| Formula | Symmetry | System | Theory | Remark | Result |
|---|---|---|---|---|---|
| the aqueous equilibrium [ZnF3(H2O)2]⁻ ⇌ [ZnF3(OH)(H2O)]²⁻ + H⁺ | - | - | ωB97M-V/SMD//B3LYP-D4 with 12 explicit outer waters | this method missed its lab check; the method's mean absolute error on like measurements is 1.6 log units | pKa at 25 °C 10.5; standard Gibbs energy of reaction at 25 °C 59.8 kJ/mol |
| CH3NH(ads) → CH2NH(ads) + H(ads) on Al3Sc(111) with mixed Al/Sc termination | - | - | RPBE//rev-vdW-DF2 | - | activation barrier from the adsorbed reactant 1.08 eV |
| sphalerite-type Al0.75Sc0.25N with Hf occupying 18.8% of the cation sublattice and compensating vacancies occupying 6.25% of it | - | zero stress, one Al24Sc12Hf9N48 special quasirandom structure (SQS) | LDA | the same calculation in HSE06 missed its lab check | calculated band gap (counting any defect levels) 1.52 eV |
| the gas-phase reaction Bi(SMe)3 → Bi(SMe)2 + SMe | - | - | r²SCAN-D4//PBE0-D3(BJ) | not checked against measurements | bond dissociation enthalpy at 298 K 204.2 kJ/mol |
| Zr(NMe2)4 adsorbed on Si(111), with one H on each top Si atom | - | non-dissociative adsorption, θ = 0.87 nm⁻² | rev-vdW-DF2//r²SCAN+rVV10 | not checked against measurements | adsorption energy (negative if bound) -0.59 eV |
| α-cristobalite SiO2(101) with 4.9 single silanols per nm² | - | reaction O-ZrCl3* + H2O + H2O → O-ZrCl2(OH)* + HCl + H2O (co-reactant's ligand exchange; following O-H* + ZrCl4 → O-ZrCl3* + HCl; the grafted Zr is bonded to one O and one OH of the surface), 1.63 nm² cell | ωB97M-V//r²SCAN+rVV10 with a CCSD(T) cluster correction | not checked against measurements | co-adsorption energy of both molecules before reaction (negative if bound) -1.77 eV; reaction energy (from the separated reactants to the separated products) 0.24 eV; reaction energy (from the separated reactants to the adsorbed products, before desorption) -0.53 eV; desorption energy of both gaseous products 0.77 eV |
| single Si adatom on the Mo(110) surface | - | - | r²SCAN+rVV10 | not checked against measurements | adsorption energy from the free atom (negative if bound) -5.824 eV |
| MoSi2 | I4/mmm, tetragonal | isolated 0.78 nm thick (001) slab, atomic layers: 6, termination: Si on Mo (both surfaces), as-cut outer layer spacing: 1.29 Å, adsorbate: O (ordered, top surface), coverage: 9.7 atoms/nm², temperature: 300 K, current direction: [110] | r²SCAN | not checked against measurements; partly reconstructed from the ideal cut | ballistic conductance per width 2.78 G₀/nm; ballistic conductance per cross-sectional area 0.275 ×10¹⁵ S/m²; ratio to the bulk's ballistic conductance per area 2.45; ratio to the bulk's conductivity (at the same constant relaxation time) 1.42 |
| AlN(10-10) slab with a single H adsorbed on every top-layer N and a single NH2 on every top-layer Al | - | band of the antisymmetric Al-N stretch of NH bonded to three Al (mixed with the skeletal bend at NH bonded to three Al; skeletal bend at Al bonded to four N; 9 modes per cell), cell area 0.9 nm² | PBEsol | - | harmonic wavenumber (intensity-weighted mean) 645 cm-1 |
| (001)Ge/HfO2 structure | - | O atom (bonded to 1 Ge at 1.74 Å and 2 Hf at 2.18 to 2.20 Å; 1.1 Å into the amorphous HfO2 from the interface) in a stack | PBEsol ΔSCF on HSE06 geometries | atoms' shifts narrowly missed their lab check; one small model of the interface | core-level O 1s binding-energy shift (relative to the mean line inside the amorphous HfO2) 0.67 eV; initial-state part of the O 1s shift (relative to the mean line inside the amorphous HfO2) 0.91 eV; final-state (screening) part of the O 1s shift (relative to the mean line inside the amorphous HfO2) -0.24 eV |
| OH-terminated a-MoO3 (4.1 OH/nm²) as a model for molybdenum native oxide | - | reaction MoF6 → MoF5* + F* (with one of the surface's OH pulled off it and onto the Mo, so that the unit has no bond to the surface), 1.46 nm² supercell | ωB97M-V//r²SCAN+rVV10 | not checked against measurements; a product has no bond to the surface, and might desorb; one patch of a glass that a learned potential made | reaction energy (from the separated reactants to the adsorbed products) -0.68 eV |
| BaGe2Li | Pnma, orthorhombic | r2SCAN cell and atomic positions, with c > a > b | LAK + Boltzmann transport with a constant relaxation time | the same calculation in r2SCAN missed its lab check on Hall coefficients for a constant mean free path; the mean Hall coefficient's sign depends on the scattering that is assumed; so anisotropic that a polycrystal's value can lie far from the mean | ordinary weak-field Hall coefficient at 295 K (negative if electron-like) (field along a) 5.66 ×10⁻¹⁰ m³/C; ordinary weak-field Hall coefficient at 295 K (negative if electron-like) (field along b) 3.23 ×10⁻¹⁰ m³/C; ordinary weak-field Hall coefficient at 295 K (negative if electron-like) (field along c) 3.16 ×10⁻¹⁰ m³/C; ordinary weak-field Hall coefficient at 295 K (negative if electron-like) (averaged over directions) 4.02 ×10⁻¹⁰ m³/C |
| clean α-Al2O3(0001) | - | N atom (bonded to 2 C and Si, and to Al of the surface; one of 2 alike) of intact adsorbed SiMe2(NMe2)2, adsorbed at a surface density of 0.73 × 10¹⁴ per cm² | r²SCAN ΔSCF on r²SCAN+rVV10 geometries | not checked against measurements; at best metastable, as a reacted form is lower | core-level N 1s binding-energy shift (relative to N bonded to 2 C and Si in gaseous SiMe2(NMe2)2) 1.63 eV; initial-state part of the N 1s shift (relative to N bonded to 2 C and Si in gaseous SiMe2(NMe2)2) 2.69 eV; final-state (screening) part of the N 1s shift (relative to N bonded to 2 C and Si in gaseous SiMe2(NMe2)2) -1.06 eV |
| wurtzite GaN | P63mc | Si on Ga's site next to a vacancy of Ga, charge 0, spin 1, about C1 symmetry, nucleus: Ga with 4 N at 1.91 to 1.99 Å, 5.15 Å from the atom with the most spin | HSE06 | the ground state is unsure | quadrupole coupling eQVzz/h of ⁶⁹Ga -14.7 MHz; field-gradient asymmetry η 0.13; net spin on the atom (in its Voronoi cell) -0.006 electrons; net s spin on the atom (in its PAW sphere) -0.006 electrons; net p spin on the atom (in its PAW sphere) -0.011 electrons; net d spin on the atom (in its PAW sphere) 0.009 electrons |
| 4H-CSi | - | B_C-F_C complex, 4H polytype, charge +1, spin 1/2, on the quasi-cubic site of C and the quasi-cubic site of C, about C1 symmetry, nucleus: C with 4 Si at 1.84 to 1.89 Å, 1.84 Å from the atom with the most spin | HSE06 | this charge is never the stable one | principal ¹³C hyperfine value (smallest in size) 4.66 MHz; principal ¹³C hyperfine value (middle in size) 5.14 MHz; principal ¹³C hyperfine value (largest in size) 14.6 MHz; core-polarization part of the isotropic ¹³C hyperfine coupling -2.32 MHz |
| GaInO4Zn | P2/m, monoclinic | N_O-Si_Ga complex, Ga and Zn ordered in rows, charge +1, spin 1/2, on the O site with 2 Ga and 2 Zn at a mean 2.03 Å, about C1 symmetry, nucleus: Zn with 4 O at 1.94 to 1.98 Å, 2.59 Å from the atom with the most spin | HSE06 | the isotropic part lacks core polarization | principal ⁶⁷Zn hyperfine value (smallest in size) -11.0 MHz; principal ⁶⁷Zn hyperfine value (middle in size) -15.4 MHz; principal ⁶⁷Zn hyperfine value (largest in size) -15.9 MHz |